DFT results

formula  case  method  remark  result
bare AlN(10-10)  surface Al atom (bonded to 3 N, and to Cl of the adsorbate; level with the adsorbate-free surface's top heavy atom; one of 2 alike) beside intact adsorbed AlCl3, coverage 1.08 per nm²  r2SCAN ΔSCF on r2SCAN+rVV10 geometries  its lab check passed, but had no case like this; its calibration, in a metal, may not carry over; at best metastable, as a reacted form is lower  Al 2p3/2 binding energy (referenced to the vacuum level of the adsorbate-free surface, calibrated to one measured line) 78.03 eV
Σ39 (111) twist grain boundary in fcc Al  -  RPBE  the same calculation in r2SCAN missed its lab check  grain boundary energy per unit area 0.220 J m⁻²
CO adlayer on the Co/Si-terminated CoSi2(110) surface  periodic surface cell of 1.21 square nanometres  harmonic free energies on r2SCAN+rVV10//rev-vdW-DF2  not checked against measurements; rough, and ignores reactions  steady coverage at thermodynamic equilibrium under 10 Pa CO at 200 °C 4.9 per nm²; steady coverage at thermodynamic equilibrium under 10 Pa CO at 300 °C 4.9 per nm²; steady coverage at thermodynamic equilibrium under 10 Pa CO at 400 °C 4.9 per nm²
a-In-Ga-O (cation ratio In:Ga = 1:1)  O atom (bonded to 3 In and 1 Ga; 3.10 Å from the defect) at an O vacancy holding one H (charge +1; as H on metal; the missing O was bonded to 2 In and 2 Ga; nearest metals In at 2.2 Å, Ga at 2.4 Å, Ga at 2.4 Å, In at 2.8 Å and Ga at 3.4 Å)  r2SCAN meta-GGA  such values missed their lab check; a learned potential made the glass  oxygen-17 quadrupolar coupling C_Q -2.93 MHz; quadrupolar asymmetry 0.77